DFT results

formula  symmetry  system  method  remark  result
C  Fd-3m  Mn substitutional, +1 charge state with 2 unpaired e⁻, excluding scattering by free carriers  PBEsol (partly with r2SCAN force constants) + T-matrix and Boltzmann transport  the same calculation in r2SCAN missed its lab check on dopants that give free carriers; leaves out scattering by the defect's spin or reorientation; rough, as it's largely extrapolated to long waves; from a small supercell, whose images affect the defect strongly  300 K lattice thermal conductivity at a defect density of 1E21 cm-3 167 W/(m·K)
Si on Ta's site in amorphous Ta50N32O18  -  mean over sites  PBEsol on r2SCAN geometries  not checked against measurements; a learned potential made the glass; some hops don't start from their lowest state; sites were chosen for an easy hop of the host's atom  migration barrier into a neighboring Ta vacancy 1.31 eV
w-AlN(0001) capacitor (Al(111) electrodes, shorted, V = 0)  -  10 cation layers thick, fcc Al strained to match the film, abrupt interfaces, single domain  r2SCAN+rVV10  this method missed its lab check; an electrode reconstructed; includes any change in the interface's bonding  n-type SBH difference between polarization states (away from minus toward the electrode) -0.09 eV; ferroelectric modulation of the electron barrier height after scaling to a thick film (polarisation away from minus towards the electrode) -0.09 eV; effective screening length λ_eff -0.003 angstrom
surface reaction CCCHCHO(ads) + O(ads) → CCCHCO(ads) + OH(ads) on Cu(111)  -  -  harmonic transition-state theory on rev-vdW-DF2  this method missed its lab check on barriers  log10(kf/s⁻¹) at 200 °C, per site at unit coverages -0.6; log10(kf/s⁻¹) at 300 °C, per site at unit coverages 1.7; log10(kf/s⁻¹) at 400 °C, per site at unit coverages 3.4; log10 of the reverse rate constant in s⁻¹ at 300 °C, per site at unit coverages 3.3
polar orthorhombic (Pca21) Hf0.5Zr0.5O2 with Ca on 6.25% of the cation sites and compensating vacancies on 3.12% of the O sites  -  (001) film at 0% biaxial strain, one quasi-random Hf15Zr15Ca2O62 cell  HSE06 on r2SCAN+rVV10 geometries  not checked against measurements  calculated band gap (counting any defect levels) 5.1 eV
gas-phase dissociation CoCl2(NMe3) → CoCl2 + NMe3  -  -  r2SCAN-D4//ωB97X-D3(BJ)  not checked against measurements  dissociation energy at 0 K 1.32 eV
gas-phase dissociative ionization e⁻ + SnMe2I2 → SnMe2I + I⁺ + 2 e⁻  -  -  CCSD(T)//ωB97X-D3(BJ)  not checked against measurements  0 K thermochemical threshold energy 13.04 eV
ScCu4Sn  F-43m  r2SCAN structure  HSE06 + Boltzmann transport with a constant relaxation time  the same calculation in r2SCAN missed its lab check on Hall coefficients for a constant mean free path; the lattice has imaginary phonons at 295 K in one or more functionals  ordinary Hall coefficient R0 in the weak-field limit at 295 K (negative for electron-like carriers) -3.68 ×10⁻¹⁰ m³/C
the reaction CH3CH2OH* → CH2CH2OH* + H* on Mo(110) precovered with 10.7 F per nm²  -  1.12 nm² cell  rev-vdW-DF2  this method missed its lab check on clean surfaces' barriers; the layer has a lower arrangement that the search missed; the layer rearranges into a higher form than its reference, and a lower one may exist; any barrier to entering the layer is left out  Ea,app (from the gas-phase reactant) -0.33 eV
aqueous Si-N acid hydrolysis of Si(NH₂)₂F-NHSiH₃ (SiN cluster model) with H₃O⁺  -  3 added explicit waters, c(etchant) = 1 mol/L, along the associative path  ωB97M-V/SMD//B3LYP-D4  this method missed its lab check; probably overstates the barrier, as another protonated group would leave first; ωB97M-V's Si-N barriers are far below those from measured etch rates  overall free-energy barrier ΔG‡ (25 °C, largest climb from the reactants or any earlier minimum) 34.2 kJ/mol; common logarithm of the transition-state theory (TST) rate per bond per second in 1 molar etchant at 25 °C 6.8
gas-phase dissociation Si(vinyl)Cl2⁺ → Si(vinyl)Cl + Cl⁺  -  -  ωB97M-V//ωB97X-D3(BJ)  not checked against measurements  dissociation energy D_0 9.13 eV
reaction AlH(N(CH3)2)* → Al(N(CH3)2)* + H* on Al-terminated Al3Ta(110)  -  -  harmonic transition-state theory on r2SCAN+rVV10//rev-vdW-DF2  the same calculation in rev-vdW-DF2 missed its lab check on barriers  log₁₀ of the forward rate constant kf (s⁻¹) at 200 °C 3.6; log₁₀ of the forward rate constant kf (s⁻¹) at 300 °C 5.2; log₁₀ of the forward rate constant kf (s⁻¹) at 400 °C 6.4
substitutional N at the O site in amorphous InGaZnO₄  -  four-coordinate oxygen site, bonds of 2.06, 2.21 and 2.24 Å to In and 2.16 Å to Zn before the defect is introduced  HISS  a learned potential made the glass; not checked against measurements, and a related check on crystals missed; a single hole may be bound too weakly; one site in one model; includes a lasting rearrangement of the glass  defect correlation energy U_eff 0.84 eV
gas-phase dissociative ionization e⁻ + BCl(NEtMe) → B(NEtMe)⁺ + Cl + 2 e⁻  -  -  CCSD(T)//ωB97X-D3(BJ)  not checked against measurements  0 K thermochemical threshold energy 11.79 eV
substitutional Al atom in the top layer of Rh(110)  -  -  RPBE on rescaled rev-vdW-DF2 geometries  the same calculation in rev-vdW-DF2 missed its lab check on pure metals; reference state: run without spin, though it may be magnetic  solute segregation energy (zero at the corresponding site 5.2 Å deep, negative where this site is more stable) -0.22 eV
Al₀.₂₅Ga₀.₇₅N/SiO₂ heterostructure formed on the polar surfaces of Al₀.₂₅Ga₀.₇₅N  -  N atom (bonded to 1 H at 1.02 Å and 3 Ga at 1.93 Å; 0.9 Å into the Al0.25Ga0.75N from the interface at the N face (000-1) of Al0.25Ga0.75N) in a stack  HSE06  one small model of the interface  N IAO charge (ground state) -0.82 e